First-principles data

- NdMg2Cu9 (P63/mmc): r2SCAN Nd 5d partial density of states at the Fermi level per eV per Nd atom 0.94, Cu 3d partial density of states at the Fermi level per eV per Cu atom 0.099
- Al₇Au₄Sc₃ (C2/m, monoclinic): r2SCAN Sc 3d partial density of states at the Fermi level per eV per Sc atom 0.68, Au 5d partial density of states at the Fermi level per eV per Au atom 0.059, Al 3p partial density of states at the Fermi level per eV per Al atom 0.20